We ran HSE06 + transition-state theory with a kT/h prefactor on oxygen vacancy near the a-HfO₂/a-In₃GaZn₂O₈ interface (6.0 Å into the amorphous HfO2 from interface 2, total charge +1, reaction: H in the O vacancy → the vacancy + H on a nearby anion) (remark: one path at one site in one model; may include a change elsewhere in the stack; not checked against measurements) and found that its log10 of the zero-point-corrected forward rate per second (at 125 °C) is -22.6 and its log10 of the zero-point-corrected forward rate per second (at 400 °C) is -7.8. We ran CCSD(T)//ωB97X-D3(BJ) on the gas-phase dissociative ionization e⁻ + ZnCl(OiPr) → ZnCl⁺ + OiPr + 2 e⁻ (remark: not checked against measurements) and found that its thermochemical threshold energy at 0 K is 12.74 eV. We ran LDA on r²SCAN+rVV10 geometries on a shorted metal-ferroelectric-metal structure of Pca2_1 HfO₂(001) with Rh(111) as top and bottom electrodes (8 cation monolayers, single-domain state, abrupt contacts to face-centred cubic Rh strained onto the film, P defined relative to centrosymmetric cubic fluorite) (remark: the same calculation in HSE06 missed its lab check; the electrode is strained by up to 5.8%) and found that its electron barrier (interface that the polarization points away from) is 2.17 eV, its electron barrier (interface that the polarization points toward) is 2.53 eV, its hole barrier (interface that the polarization points away from) is 2.17 eV and its hole barrier (interface that the polarization points toward) is 1.81 eV. We ran r²SCAN+rVV10 on non-polar orthorhombic (Pbcn) Hf0.5Zr0.5O2 with Sc on 6.25% of the cation sites and F on 3.12% of the anion sites (stress-free, one quasi-random Hf15Zr15Sc2O62F2 cell) and found that its volume per cation site is 36.70 Å³. When the step along [1-10] on the (110) surface of Cu (Fm3̄m, #225) (unreconstructed, monatomic step, from vicinal (7 7 1̄), terrace width 12.5 Å) is calculated with RPBE on rescaled PBEsol geometries (remark: the same calculation in r2SCAN+rVV10 missed its lab check; not converged with the slab's thickness or the k-mesh), the step formation energy per period is -2 meV and the step formation energy per length is -0.8 meV/Å. We ran harmonic transition-state theory on rev-vdW-DF2 on the reaction RuCp2* → Ru(cyclo[CCHCHCHCH])(Cp)* + H* on Ru(0001) precovered with 7.5 H per nm² (1.59 nm² cell) (remark: this method missed its lab check on clean surfaces' barriers; may be too fast, as any rise to the separated fragments isn't counted) and found that its log10 of the forward rate constant in s⁻¹ (200 °C) is 11.8, its log10 of the forward rate constant in s⁻¹ (300 °C) is 12.0 and its log10 of the forward rate constant in s⁻¹ (400 °C) is 12.1. When the reaction [Cu(H₂O)₆]²⁺ + C₃H₅O₃⁻ ⇌ [Cu(C₃H₅O₃)(H₂O)₄]⁺ + 2 H₂O in aqueous solution (ligand, in any protonation state: L-lactate) is calculated with PBE0-D3(BJ)/SMD//B3LYP-D4 with no outer waters (remark: the same calculation in ωB97M-V/SMD missed its lab check; the method's mean absolute error on like measurements is 8.8 log units), the log10 of the binding constant at 25 °C is 8.8. We ran PBE0-D3(BJ)/SMD//B3LYP-D4 with no outer waters on the aqueous conversion of [CoF3(H2O)3] (octahedral, singlet) to [CoF3(H2O)3] (octahedral, quintet) (remark: not checked against measurements) and found that its standard Gibbs energy change at 25 °C is -53.0 kJ/mol. We ran PBEsol on rescaled r²SCAN geometries on C trapped at a vacancy of Rh in RhAl (Pm3̄m, #221) (C coordinated by 4 Al and 1 Rh, vacancy formation energy included, C from CH₄ releasing H₂, removed Rh referenced to elemental Rh) (remark: not checked against measurements) and found that its solution energy (without zero-point energy) is 6.29 eV and its solution energy (with zero-point energy from r2SCAN) is 5.74 eV. We ran ωB97M-V//r²SCAN+rVV10 on the etch step *Ga + *NH2 + HF(g) → *Ga-F + NH3(g) (HF turning NH2 into NH3) on GaN (0001) face bearing NH₃ on one in four first-layer Ga atoms and NH₂ on all the others (periodic surface cell, 1.05 nm² in area) (remark: not checked against measurements; the polar slab has an unscreened field) and found that its adsorption energy before reaction (negative if bound) is -0.36 eV, its reaction energy (from the separated reactants to the separated products) is -1.24 eV, its reaction energy (from the separated reactants to the separated products, at the best site found) is -1.24 eV and its reaction energy (from the separated reactants to the adsorbed products, before desorption) is -0.03 eV. When the reaction [C2H5S]* + Hf(NMe2)4 → NMe2* + [C2H5S]Hf(NMe2)3 (Hf(NMe2)4 = tetrakis(dimethylamido)hafnium) at a full inhibitor layer of ethanethiol (bound by EtSH + OH* → C2H5S* + H2O; 3.3 per nm²) on amorphous HfO₂ with 6.7 OH/nm² (1.19 nm² of surface per supercell) is calculated with r²SCAN+rVV10 (remark: not checked against measurements; in the adsorbed product the ligand only bridges to the surface; one patch of a glass that a learned potential made), the reaction energy (from the separated reactants to the adsorbed products) is -0.70 eV. We ran ωB97M-V/SMD//B3LYP-D4 on the Sn–O bond-breaking reaction of H₃PO₄ with the Sn(CH₃)(OH)₂-OSn(OH)₂CH₃ cluster (Sn-oxo photoresist model) in water (1 M etchant, 3 more waters treated explicitly, bond from the metal to the incoming group forms first) (remark: this method missed its lab check; the metal has fewer neighbors than in many solids, so may react far more easily than its film; the metal may hold too few waters; ωB97M-V's barriers on metals are below measured ones; forms with a further bridge, which can be much lower, were left out) and found that its Gibbs energy barrier at 25 °C (largest rise from the reactants or any minimum reached first, even off the path) is 26.6 kJ/mol and its log10 of the Eyring rate per bond in s⁻¹ (25 °C, 1 mol/L of etchant) is 8.1. We ran LAK on r²SCAN geometries on a Zn atom (bonded to 4 O; 2.57 Å from the defect) at an O vacancy holding two H (charge +2; as one H on metal and a hydroxyl; the missing O was bonded to 2 Ga and 1 Zn; nearest metals Ga at 1.8 Å, Ga at 1.9 Å, Zn at 2.3 Å, Zn at 2.7 Å and Zn at 3.6 Å) in amorphous Ga-Zn oxide (Ga:Zn = 1:2) (remark: such values missed their lab check; a learned potential made the glass) and found that its quadrupole coupling C_Q of ⁶⁷Zn is -5.8 MHz. When the gas-phase dissociative electron attachment e⁻ + Ti(SiMe3)Cl3 → Ti(SiMe3)Cl2 + Cl⁻ is calculated with B2GP-PLYP-D3(BJ)//ωB97X-D3(BJ) (remark: not checked against measurements), the thermochemical threshold energy at 0 K is 1.14 eV. When YIr2Si2 (I4/mmm) is calculated with r²SCAN with spin–orbit coupling (remark: not checked against measurements), the Fermi surface area summed over both spins is 17.8 Å⁻², the mean Fermi velocity is 6.65 ×10⁵ m/s and the density of states at the Fermi level is 0.381 states/(eV atom). When the gas-phase reaction BCl2(NEtMe) → BCl2(NHMe) + C2H4 is calculated with CCSD(T)//PBE0-D3(BJ) (remark: not checked against measurements), the reaction enthalpy at 298 K is 77.8 kJ/mol.